Calculated properties

* Pb2Cd2SeTe3 (Pm): LDA mean electron effective mass 0.10 m_e
* CaPtCu2 (R3m): LDA density of states within about 0.2 eV of the Fermi level 0.363 states/eV per atom, mean Fermi velocity 6.433 10⁵ m/s
* IrCu₄Al₅ (P4/m, #83): PBEsol density of states within about 0.2 eV of the Fermi level 0.245 states/eV per atom, shear modulus (Hill average) 61.72 GPa, Young's modulus (Hill average) 163.2 GPa, elastic constant C11 243.4 GPa, elastic constant C12 89.00 GPa, elastic constant C13 125.2 GPa
* CaAgCdSi₂ (I4̄m2, #119): HISS density of states within about 0.2 eV of the Fermi level 0.143 states/eV per atom
* TiPtNiZn (I-4m2): r2SCAN (remark: doubtful) phonon-limited resistivity at 300 K 47.5 μΩ cm
* Ag₂CaSrCl₆ (R3, #146): PBEsol elastic constant C33 45.68 GPa, elastic constant C44 8.54 GPa, Poisson's ratio (Hill average) 0.412, longitudinal speed of sound in a polycrystal 3.636 km/s, transverse speed of sound in a polycrystal 1.404 km/s, elastic Debye temperature 160.5 K
* Au₄S₄IBr₃ (P1, #1): optB88-vdW volume 26.7 Å³/atom
* CsHO (Cmc2₁, #36), (001)-plane biaxial strain: +1.5%: LDA lowest optical phonon at the zone centre (negative if imaginary) 72.29 cm⁻¹
* Zr₂Co₂Sn (Cmmm, #65): r2SCAN formation energy -0.35 eV/atom
* rhombohedral barium titanate: HISS computed band gap 4.77 eV; vs lab value: BaTiO3 (phase not stated): band gap = 3.41 eV (polycrystal, thermal gap extrapolated to 0 K from high-temperature redox enthalpies, high-temperature equilibrium conductivity)
* TiPtAl2 (P4/mmm): HSE06 computed band gap 0.00 eV
* GaAlB₂P₄ (Amm2, #38): PBEsol longitudinal speed of sound in a polycrystal 8.282 km/s, transverse speed of sound in a polycrystal 4.935 km/s, elastic Debye temperature 651.1 K